{"compound": "Sc-doped wurtzite AlN with Sc on 16.7% of cation sites", "system": "(0001) thin film, in-plane biaxial strain 0%, one Al₄₀Sc₈N₄₈ quasirandom supercell, homogeneous ferroelectric switching along the path through the planar h-BN-like configuration", "method": "PBEsol", "remark": "not checked against measurements", "ΔE_sw (switching barrier) [meV per formula unit]": 288.5, "relative energy of the reversed state (initial state = 0, dopants not redistributed) [meV per formula unit]": 0.9}
{"compound": "Sc-doped wurtzite AlN with Sc on 8.33% of cation sites", "system": "(0001) film, in-plane biaxial strain -2%, a single quasi-random Al₄₄Sc₄N₄₈ configuration, best (lowest) unconstrained path found for reversing P in 48 f.u.", "method": "HSE06 on r2SCAN+rVV10 geometries", "remark": "not checked against measurements", "ΔE_sw (switching barrier) [meV per formula unit]": 83.1}
{"compound": "La-doped wurtzite Al₀.₆₇Sc₀.₃₃N with La on 16.7% of cation sites", "system": "(0001) film, in-plane biaxial strain -2%, a single quasi-random Al₂₄Sc₁₆La₈N₄₈ configuration, best (lowest) unconstrained path found for reversing P in 48 f.u.", "method": "HSE06 on r2SCAN+rVV10 geometries", "remark": "not checked against measurements", "ΔE_sw (switching barrier) [meV per formula unit]": 31.4}
{"compound": "Ga-doped wurtzite Al₀.₆₇Sc₀.₃₃N with Ga on 50% of cation sites", "system": "stress-free, one Ga₂₄Sc₁₆Al₈N₄₈ SQS, most favourable unconstrained ferroelectric reversal path identified in a cell of 48 f.u.", "method": "PBEsol", "remark": "not checked against measurements", "ΔE_sw (switching barrier) [meV per formula unit]": 74.5}
{"compound": "polar orthorhombic (Pca2_1) ZrO₂, Y on 6.25% of cation sites, Ti on 3.12% of cation sites, compensating O vacancies on 1.56% of O sites", "system": "fully relaxed at zero stress, one Zr₂₉Y₂TiO₆₃ special quasirandom structure, uniform switching path that exchanges the polar and spacer layers", "method": "PBEsol", "remark": "not checked against measurements", "ΔE_sw (switching barrier) [meV per formula unit]": 21.4, "relative energy of the reversed state (initial state = 0, dopants not redistributed) [meV per formula unit]": 9.1, "half the switched polarization along c [μC/cm²]": 48.0}
{"compound": "polar orthorhombic (Pca21) ZrO2 with Mo on 6.25% of the cation sites and compensating vacancies on 3.12% of the cation sites", "system": "stress-free, one quasi-random Zr29Mo2O64 cell, uniform polarization reversal with oxygen crossing the cation planes, through Pbcm", "method": "r2SCAN", "remark": "not checked against measurements", "ΔE_sw (switching barrier) [meV per formula unit]": 139.4, "relative energy of the reversed state (initial state = 0, dopants not redistributed) [meV per formula unit]": 4.8, "half the switched polarization along c [μC/cm²]": 70.3}
{"compound": "polar Pca2₁ orthorhombic HfO₂", "system": "(101) film biaxially strained by 0%, P reversal in 32 f.u., lowest path found, path unconstrained", "method": "HSE06 on r2SCAN+rVV10 geometries", "remark": "not checked against measurements", "ΔE_sw (switching barrier) [meV per formula unit]": 69.5}
{"compound": "samarium-doped ZrO₂ in the polar Pca2_1 phase, Sm on 6.25% of cation sites with compensating V_O on 1.56% of O sites", "system": "zero stress, one Zr₃₀Sm₂O₆₃ SQS supercell, coherent switching path through the t-phase", "method": "HSE06 on r2SCAN+rVV10 geometries", "remark": "not checked against measurements", "ΔE_sw (switching barrier) [meV per formula unit]": 34.9}
{"compound": "gadolinium-doped Hf₀.₅Zr₀.₅O₂ in the polar Pca2_1 phase, Gd on 6.25% of cation sites with compensating V_O on 1.56% of O sites", "system": "(111) film, in-plane biaxial strain 0%, a single quasi-random Hf₁₅Zr₁₅Gd₂O₆₃ configuration, best (lowest) unconstrained path found for reversing P in 32 f.u.", "method": "LDA", "remark": "not checked against measurements", "ΔE_sw (switching barrier) [meV per formula unit]": 34.4}
{"compound": "silicon-doped wurtzite AlN (18.8% of the cation sites) with 6.25% compensating cation vacancies", "system": "stress-free, one Al₃₆Si₉N₄₈ SQS, most favourable unconstrained ferroelectric reversal path identified in a cell of 48 f.u.", "method": "r2SCAN+rVV10", "remark": "not checked against measurements", "ΔE_sw (switching barrier) [meV per formula unit]": 77.2}
{"compound": "gadolinium-doped ZrO₂ in the polar Pca2_1 phase, Gd on 6.25% of cation sites with compensating V_O on 1.56% of O sites", "system": "(001)-oriented film at +1% epitaxial strain, biaxial, one Zr₃₀Gd₂O₆₃ special quasirandom structure, uniform switching through the Pbcm phase, oxygen ions passing through the cation planes", "method": "LDA", "remark": "not checked against measurements", "ΔE_sw (switching barrier) [meV per formula unit]": 145.0, "relative energy of the reversed state (initial state = 0, dopants not redistributed) [meV per formula unit]": 13.8, "half the switched polarization along c [μC/cm²]": 67.8}
{"compound": "polar orthorhombic (Pca21) ZrO2 with Er on 6.25% of the cation sites and compensating vacancies on 1.56% of the O sites", "system": "stress-free, one quasi-random Zr30Er2O63 cell, uniform polarization reversal with the polar and spacer layers swapping roles", "method": "PBEsol", "remark": "not checked against measurements", "ΔE_sw (switching barrier) [meV per formula unit]": 32.8, "relative energy of the reversed state (initial state = 0, dopants not redistributed) [meV per formula unit]": 15.6, "half the switched polarization along c [μC/cm²]": 48.5}
{"compound": "dysprosium-doped HfO₂ in the polar Pca2_1 phase, Dy on 6.25% of cation sites with compensating V_O on 1.56% of O sites", "system": "zero stress, one Hf₃₀Dy₂O₆₃ SQS supercell, coherent switching path through the t-phase", "method": "HSE06 on r2SCAN+rVV10 geometries", "remark": "not checked against measurements; the tetragonal structure is distorted", "ΔE_sw (switching barrier) [meV per formula unit]": 62.3}
{"compound": "Gd-doped wurtzite AlN with Gd on 8.33% of cation sites", "system": "(0001) film, in-plane biaxial strain -1%, a single quasi-random Al₄₄Gd₄N₄₈ configuration, best (lowest) unconstrained path found for reversing P in 48 f.u.", "method": "r2SCAN+rVV10", "remark": "not checked against measurements", "ΔE_sw (switching barrier) [meV per formula unit]": 72.0}
{"compound": "Cd-doped wurtzite ZnO with Cd on 41.7% of cation sites", "system": "stress-free, one Zn₂₈Cd₂₀O₄₈ SQS, most favourable unconstrained ferroelectric reversal path identified in a cell of 48 f.u.", "method": "r2SCAN", "remark": "not checked against measurements", "ΔE_sw (switching barrier) [meV per formula unit]": 49.6}
{"compound": "polar orthorhombic Hf₀.₅Zr₀.₅O₂ with Ce substituting for 3.12% of the cations", "system": "fully relaxed at zero stress, one Zr₁₆Hf₁₅CeO₆₄ special quasirandom structure, uniform switching path that exchanges the polar and spacer layers", "method": "r2SCAN+rVV10", "remark": "not checked against measurements; another path to the same state is lower", "ΔE_sw (switching barrier) [meV per formula unit]": 93.5}
{"compound": "wurtzite AlN with Sc on 27.1% of the cation sites", "system": "(0001) film at -1% biaxial strain, one quasi-random Al35Sc13N48 cell, lowest unconstrained path found for polarization reversal in 48 formula units", "method": "LDA", "remark": "not checked against measurements", "ΔE_sw (switching barrier) [meV per formula unit]": 81.3}
{"compound": "wurtzite AlN with Y on 8.33% of the cation sites, with the dopants confined to every second basal plane", "system": "stress-free, Al44Y4N48 cell, uniform polarization reversal through the layered hexagonal structure", "method": "PBEsol", "remark": "not checked against measurements", "ΔE_sw (switching barrier) [meV per formula unit]": 210.0, "relative energy of the reversed state (initial state = 0, dopants not redistributed) [meV per formula unit]": 0.0}
{"compound": "polar orthorhombic Hf₀.₅Zr₀.₅O₂ with Ge substituting for 6.25% of the cations", "system": "(001) film, in-plane biaxial strain +1%, a single quasi-random Hf₁₅Zr₁₅Ge₂O₆₄ configuration, best (lowest) unconstrained path found for reversing P in 32 f.u.", "method": "PBEsol", "remark": "not checked against measurements; the path passes a structure below both polar states", "ΔE_sw (switching barrier) [meV per formula unit]": 4.2}
{"compound": "wurtzite GaN with Gd on 16.7% of the cation sites", "system": "(0001) film at -1% biaxial strain, one quasi-random Ga40Gd8N48 cell, lowest unconstrained path found for polarization reversal in 48 formula units", "method": "r2SCAN+rVV10", "remark": "not checked against measurements", "ΔE_sw (switching barrier) [meV per formula unit]": 97.4}
{"compound": "polar Pca2₁ orthorhombic ZrO₂", "system": "stress-free, uniform polarization reversal with oxygen crossing the cation planes, through Pbcm", "method": "LDA", "remark": "not checked against measurements", "ΔE_sw (switching barrier) [meV per formula unit]": 130.7, "half the switched polarization along c [μC/cm²]": 66.1}
{"compound": "polar orthorhombic (Pca2_1) Hf₀.₅Zr₀.₅O₂, La on 6.25% of cation sites, Ge on 3.12% of cation sites, compensating O vacancies on 1.56% of O sites", "system": "zero stress, one Zr₁₅Hf₁₄La₂GeO₆₃ SQS supercell, coherent switching path through the t-phase", "method": "r2SCAN+rVV10", "remark": "not checked against measurements; includes an atom's hop to another site", "ΔE_sw (switching barrier) [meV per formula unit]": 34.4, "relative energy of the reversed state (initial state = 0, dopants not redistributed) [meV per formula unit]": -5.6, "half the switched polarization along c [μC/cm²]": 46.7}
{"compound": "polar orthorhombic HfO₂ with Ti substituting for 6.25% of the cations", "system": "(111) film, in-plane biaxial strain +1%, a single quasi-random Hf₃₀Ti₂O₆₄ configuration, best (lowest) unconstrained path found for reversing P in 32 f.u.", "method": "r2SCAN+rVV10", "remark": "not checked against measurements", "ΔE_sw (switching barrier) [meV per formula unit]": 57.6}
{"compound": "aluminum-doped Hf₀.₅Zr₀.₅O₂ in the polar Pca2_1 phase, Al on 6.25% of cation sites with compensating V_O on 1.56% of O sites", "system": "(001) film, in-plane biaxial strain +2%, a single quasi-random Hf₁₅Zr₁₅Al₂O₆₃ configuration, best (lowest) unconstrained path found for reversing P in 32 f.u.", "method": "HSE06 on r2SCAN+rVV10 geometries", "remark": "not checked against measurements; the path passes a structure below both polar states; its saddle is one of uniform reversal", "ΔE_sw (switching barrier) [meV per formula unit]": 25.3}